DFT results

With r²SCAN, we obtain for HfO2 [Pmn21] an energy spacing of the two uppermost valence bands of 0.00 eV.